{"formula": "MoGe(001) surface", "sg": "P2_13, no. 198", "case": "t_film = 7.5 Å", "xc": "DFT-PBE", "specific surface energy [J m⁻²]": 1.67}
{"formula": "In4NPAs2", "sg": "Cm", "case": "(010) surface, 10.3 Å film", "xc": "DFT-r2SCAN", "remark": "doubtful: it includes the strain energy of another functional's geometry", "specific surface energy [J m⁻²]": 0.54}
{"formula": "InAl2BP4(11-20) surface", "sg": "P3m1, no. 156", "case": "t_film = 9.4 Å", "xc": "DFT-r2SCAN", "specific surface energy [J m⁻²]": 0.41}
{"formula": "Al3NPAs(11-20) surface", "sg": "P3m1, no. 156", "case": "t_film = 7.3 Å", "xc": "DFT-PBE", "remark": "doubtful: it includes the strain energy of another functional's geometry", "specific surface energy [J m⁻²]": 0.32}
{"formula": "ferroelectric LiNbO3", "sg": "R3c", "case": "(11-20) surface, 10.4 Å film", "xc": "PET-OMat-S (machine-learned potential)", "specific surface energy [J m⁻²]": 0.91}
{"formula": "chalcostibite CuSbS2(100) surface", "case": "t_film = 9.2 Å", "xc": "PBE+U", "remark": "doubtful: it includes the strain energy of another functional's geometry", "specific surface energy [J m⁻²]": 0.30}
{"formula": "Sn2SSe(100) surface", "sg": "Pmn2_1, no. 31", "case": "t_film = 6.2 Å", "xc": "DFT (LDA)", "specific surface energy [J m⁻²]": 0.56}
{"formula": "Al4GeO8(001) surface", "sg": "C2/m, no. 12", "case": "t_film = 22.8 Å", "xc": "rigid-ion Morse (force field)", "specific surface energy [J m⁻²]": 2.42}
{"formula": "FePd(10-10) surface", "sg": "P6_3/mmc, no. 194", "case": "t_film = 4.6 Å", "xc": "DFT-PBEsol", "specific surface energy [J m⁻²]": 1.78}
{"formula": "orthorhombic PdGe(010) surface", "case": "t_film = 7.2 Å", "xc": "DFT-PBE", "specific surface energy [J m⁻²]": 1.07}
{"formula": "NiCuSb2(10-10) surface", "sg": "P-3m1, no. 164", "case": "t_film = 3.5 Å", "xc": "DFT-PBEsol", "specific surface energy [J m⁻²]": 0.72}
{"formula": "TaB(001) surface", "sg": "Fm-3m, no. 225", "case": "t_film = 18.4 Å", "xc": "DFT-PBEsol", "remark": "doubtful: it includes the strain energy of another functional's geometry", "specific surface energy [J m⁻²]": 2.49}
{"formula": "SrCuSb(11-20) surface", "sg": "P6_3/mmc, no. 194", "case": "t_film = 8.9 Å", "xc": "WC", "specific surface energy [J m⁻²]": 1.00}
{"formula": "TlBS3(010) surface", "sg": "P2_1/c, no. 14", "case": "t_film = 11.8 Å", "xc": "r2SCAN+rVV10", "remark": "doubtful: it includes the strain energy of another functional's geometry", "specific surface energy [J m⁻²]": 0.21}
{"formula": "YPb3(111) surface", "sg": "Pm-3m, no. 221", "case": "t_film = 17.0 Å", "xc": "PET-OMat-S (machine-learned potential)", "specific surface energy [J m⁻²]": 0.34}
{"formula": "TaMo3N4(10-10) surface", "sg": "P-3m1, no. 164", "case": "t_film = 7.4 Å", "xc": "WC", "remark": "doubtful: it includes the strain energy of another functional's geometry", "specific surface energy [J m⁻²]": 2.48}
{"formula": "TaWMo2(110) surface", "sg": "Fm-3m, no. 225", "case": "t_film = 9.0 Å", "xc": "DFT-PBE", "remark": "doubtful: it includes the strain energy of another functional's geometry", "specific surface energy [J m⁻²]": 2.88}
{"formula": "AuCu3-type YIn3(111) surface", "sg": "Pm-3m, no. 221", "case": "t_film = 10.5 Å", "xc": "r2SCAN+rVV10", "remark": "doubtful: it includes the strain energy of another functional's geometry", "specific surface energy [J m⁻²]": 0.92}
{"formula": "RbBSe3(001) surface", "sg": "P2_1/c, no. 14", "case": "t_film = 11.9 Å", "xc": "DFT-r2SCAN", "specific surface energy [J m⁻²]": 0.31}
{"formula": "TiGeSi(010) surface", "sg": "Fdd2, no. 43", "case": "t_film = 8.5 Å", "xc": "CHGNet 0.3.0 (machine-learned potential)", "specific surface energy [J m⁻²]": 0.87}
{"formula": "CrB-type SrSi", "sg": "Cmcm", "case": "(001) surface, 8.1 Å film", "xc": "SevenNet-0 (machine-learned potential)", "specific surface energy [J m⁻²]": 0.51}
{"formula": "CuPt-ordered In2PAs(11-20) surface", "sg": "R3m, no. 160", "case": "t_film = 8.4 Å", "xc": "DFT-PBEsol", "specific surface energy [J m⁻²]": 0.59}
{"formula": "HfZrAs4(100) surface", "sg": "Pmn2_1, no. 31", "case": "t_film = 5.5 Å", "xc": "vdW-DF-C09", "remark": "doubtful: it includes the strain energy of another functional's geometry", "specific surface energy [J m⁻²]": 1.58}
{"formula": "MoP2", "sg": "Cmc21", "case": "(010) surface, 5.6 Å film", "xc": "DFT-PBEsol", "specific surface energy [J m⁻²]": 1.57}
{"formula": "In4As3Sb", "sg": "P3m1", "case": "(11-20) surface, 4.4 Å film", "xc": "DFT-PBE", "specific surface energy [J m⁻²]": 0.30}
{"formula": "GaAl2Sb3(100) surface", "sg": "Imm2, no. 44", "case": "t_film = 8.7 Å", "xc": "LAK", "remark": "doubtful: it includes the strain energy of another functional's geometry", "specific surface energy [J m⁻²]": 0.62}
{"formula": "BAlP2", "sg": "R3m", "case": "(11-20) surface, 7.0 Å film", "xc": "DFT-PBEsol", "specific surface energy [J m⁻²]": 0.81}
{"formula": "CrF2(010) surface", "sg": "P2_1/c, no. 14", "case": "t_film = 6.9 Å", "xc": "PET-OMat-S (machine-learned potential)", "specific surface energy [J m⁻²]": 0.75}
{"formula": "ScCd3(0001) surface", "sg": "P6_3/mmc, no. 194", "case": "t_film = 9.6 Å", "xc": "r2SCAN+rVV10", "remark": "doubtful: it includes the strain energy of another functional's geometry", "specific surface energy [J m⁻²]": 1.07}
{"formula": "PtCuSn2", "sg": "P-3m1", "case": "(10-10) surface, 10.6 Å film", "xc": "DFT-PBE", "remark": "doubtful: it includes the strain energy of another functional's geometry", "specific surface energy [J m⁻²]": 0.82}
{"formula": "CuO(101) surface", "sg": "P4_2/mmc, no. 131", "case": "t_film = 7.7 Å", "xc": "DFT (LDA)", "specific surface energy [J m⁻²]": 0.97}
{"formula": "Ni3Sn4(110) surface", "sg": "C2/m, no. 12", "case": "t_film = 3.8 Å", "xc": "DFT-PBEsol", "specific surface energy [J m⁻²]": 1.25}